Calculated properties

## amorphous indium gallium zinc oxide with an atomic ratio of In:Ga:Zn = 1:1:4, Zn atom (with a share of the trapped electrons; neighbours O at 1.96, 1.99 and 2.04 Å; nearest metal Zn at 2.48 Å; 2.11 Å from the defect) at an O vacancy with one H 3.8 Å away (charge -1; as H on metal; the missing O was bonded to 1 In, 1 Ga and 2 Zn; the metals nearest to the vacant site are Zn at 1.6 Å, In at 1.6 Å, Zn at 2.1 Å, Zn at 2.4 Å and Ga at 2.9 Å)
HSE06 ΔSCF on r2SCAN geometries results
remark: not checked against measurements; a learned potential made the glass; it may ionize in a larger cell; metals trap two of the electrons, and in HSE06 such forms are almost never as stable as charge +1; without the cell's charged background, about 0.2 eV higher per unit of positive charge
Zn 2p XPS binding energy shift vs. the mean over Zn atoms in the defect-free film: -0.06 eV

## clean (100) surface of copper, reacted SiCl4 (split into Cl3Si (on Cu) and Cl (on Cu)), adsorbate coverage of 0.99 per nm²
r2SCAN on r2SCAN+rVV10 geometries results
remark: other products may be lower
adsorbate-modified work function: 4.92 eV

## BAs:Cd (F-43m, [Cd] = 2.3×10²¹ cm⁻³, 6.25% of the B sublattice), neutral dopants on a regular lattice, r2SCAN cell of the dopant-free crystal, SOC off
r²SCAN results
remark: not checked against measurements
Fermi energy below the valence band edge for jellium doping of the pure host to the same hole density: 0.593 eV

## O-vacancy center plus extra F in the near-interface region of the HfSiO4/Si(001) structure, a-HfSiO4, 0.4 Å from interface 1 = upper Si(001) surface in contact with HfSiO4
HSE06 results
remark: one site in one model; not checked against measurements
ΔE_pass (molecular F2 reference, EF at Si midgap, negative if exothermic): -4.52 eV
passivation energy with HF, releasing 1/2 H2 (negative if exothermic, Fermi level at Si midgap): -1.62 eV

## a free-standing (001) film of 6 cation layers cut from monoclinic (P21/c) ZrO2, 2×1 cell, bare, doped with 2 Dy for Zr and 1 O vacancy per 54 Å² cell, dopants in the middle layers
r2SCAN+rVV10 results
remark: not checked against measurements; includes the doped film's leaving its phase; the k-mesh can miss a band edge; 4f levels left out
depth of the valence band maximum below the higher of the two surface vacuum levels: 8.08 eV
ionization energy of the surface with the lower vacuum level: 8.05 eV
EA (higher-vacuum-level surface): 3.86 eV
electron affinity of the surface with the lower vacuum level: 3.83 eV
calculated bandgap (counting any surface states): 4.22 eV

## hydroxylated monoclinic HfO2(001) surface (7.6 bridging OH/nm²), N atom (in C12H29N3Ta; bonded to 2 C and Ta) of the adsorbed product of the step O-H* + Ta(NtBu)(NEt2)3 → O-Ta(NtBu)(NEt2)2* + HNEt2, adsorbate coverage of 0.95 per nm²
r2SCAN on r2SCAN+rVV10 geometries results
remark: the product may have lower forms
Bader atomic charge q(N) in the electronic ground state: -1.24 e
QTAIM charge of N in the presence of the core hole, including the hole's charge: -1.17 e
Bader electrons gained by the adsorbate upon core-hole creation (overestimates the charge transfer): 0.18

## Si(100)-(2×1) with every dimer capped by one OH and one H, the OH groups aligned on one side of the row, surface Si atom (bonded to H and 3 Si; 2.9 Å below the adsorbate-free surface's top heavy atom) beside reacted HI (split into I (on Si) and H (on Si)), adsorbate coverage of 0.85 per nm²
r2SCAN+rVV10 results
remark: the surface is metastable, as it has a lower form; other products may be lower
bond length d(Si-H): 1.49 Å
smallest bonded Si–Si distance: 2.33 Å
max. Si-Si bond distance: 2.36 Å

## clean (010)-oriented NiSi surface (Pnma convention, b shorter than a and c), C atom (in C2H6N; bonded to 3 H and N; one of 2 alike) of reacted Ta(NMe2)5 (split into C8H24N4Ta (on Ni and Si) and C2H6N (on Ni and Si)), adsorbate coverage of 0.44 per nm²
r2SCAN ΔSCF on r2SCAN+rVV10 geometries results
remark: not checked against measurements; the thin slab distorts; the surface is metastable, as it has a lower form; other products may be lower
C 1s XPS chemical shift vs. C bonded to 3 H and N in gas-phase Ta[N(CH3)2]5 (adsorbate-free surface work function added): -0.22 eV
initial-state part of the C 1s shift (relative to C bonded to 3 H and N in gaseous Ta(NMe2)5, after adding the adsorbate-free surface's work function): 1.65 eV
final-state (screening) part of the C 1s shift (relative to C bonded to 3 H and N in gaseous Ta(NMe2)5, after adding the adsorbate-free surface's work function): -1.87 eV

## hexagonal germanium oxide, In_i diffusion, path: the lowest for long-range travel along one line, charge +3
PBEsol results
remark: a rival form or path lies close; an unconfirmed saddle; not checked against measurements
pressure derivative of the migration barrier, dE_m/dP: -2.0 Å^3
slope of migration energy vs. tensile biaxial strain in the (001) plane: 3 meV/%
min. dE_m/dε over orientations (uniaxial stress ∥ [100], tensile ε > 0): -52 meV/%
maximum strain derivative of the migration barrier over orientations, uniaxial stress along [100] (tensile strain positive): 32 meV/%

## bare anatase-phase TiO2 (101) substrate, surface Ti atom (bonded to 5 O, and to O of the adsorbate; 0.9 Å below the adsorbate-free surface's top heavy atom; one of 2 alike) beside intact adsorbed acetylacetone (enol), adsorbate coverage of 0.86 per nm²
HSE06 ΔSCF on r2SCAN+rVV10 geometries results
remark: its calibration, in a metal, may not carry over; less sure, as electrons probably drifted into a level that the hole pulls down; less sure for a transition metal in a compound
Ti 2p3/2 core-level binding energy (CLBE, from the surface's pre-adsorption vacuum level, aligned to one measured peak): 463.52 eV

## p(2×2) asymmetric-dimer reconstruction of clean Ge(100), surface Ge atom (bonded to 3 Ge, and to N of the adsorbate; 0.4 Å below the adsorbate-free surface's top heavy atom) beside the adsorbed product of the step ZrCp(NMe2)3 → Zr(C5H5)(NMe2)2* + NMe2*, adsorbate coverage of 0.78 per nm²
r2SCAN on r2SCAN+rVV10 geometries results
remark: the product may have lower forms
Bader atomic charge q(Ge) in the electronic ground state: 0.50 e
QTAIM charge of Ge in the presence of the core hole, including the hole's charge: 0.28 e

## Mg/W co-substituted Pca2₁ HfO2 (Mg on 3.12% of cation sites, W on 3.12% of cation sites), fully relaxed at zero stress, one Hf30MgWO64 special quasirandom structure, uniform switching path that exchanges the polar and spacer layers
HSE06 on r2SCAN+rVV10 geometries results
calculated bandgap (at the transition state): 4.36 eV

## V_O in amorphous In-W-O (In:W = 14:1 at. ratio), averaged over 3 sites having 2 In about the O site, Fermi energy at the conduction band edge, with respect to ½O2
HSE06 results
remark: a learned potential made the glass; not checked against measurements; single trapped electrons weren't searched, and may be lower in hybrids; some of its traps are shallow in r2SCAN, and may ionise in a larger cell; at some sites another trap is over 1 eV lower
defect formation energy, q = 0: 4.51 eV

## 2H-aluminium nitride, defect pair of substitutional zinc on the aluminum site and substitutional zirconium on the aluminum site, charge -1, spin 1/2, about Cs symmetry, nucleus: N with 3 Al at 1.86 to 1.87 Å and 1 Zr at 2.26 Å, 2.26 Å from the atom with the most spin
PBEsol on HSE06 geometries results
isotropic part of the nitrogen-14 hyperfine tensor: -2.70 MHz
axial part b of the ¹⁴N hyperfine interaction (A∥ = a_iso + 2b): 1.29 MHz
e²Qq/h (¹⁴N): 0.26 MHz
spin density integrated over the atom's Voronoi cell: 0.051 electrons

## slab model of the orthorhombic Pca21 ZrO2 (100) surface (free-standing, 6 cation layers), polar c axis, 1×2 surface cell (51 Å²), unpassivated, 2 Sm_Zr + 1 V_O per cell, Sm in the subsurface (second) cation layer
r2SCAN+rVV10 results
remark: not checked against measurements; the k-mesh can miss a band edge; 4f levels left out
ionization energy (IE) on the side nearer the dopant atoms: 7.15 eV
ionization energy (IE) on the side opposite the dopants: 7.58 eV
electron affinity of the surface near the dopants: 3.36 eV
electron affinity of the far surface: 3.79 eV
calculated bandgap (counting any surface states): 3.79 eV

## NiAl [Pm-3m], Cu-O pair (Cu on Ni's site and O off-centre on a vacant Ni site), CsCl type structure, 108-site supercell, 2.06 Å apart, on lattice sites 2.86 Å apart, sharing 4 host neighbours, O beside 4 Al
r²SCAN results
d_min(O-Al): 1.98 Å
distance of the oxygen atom from its nominal lattice position: 1.14 Å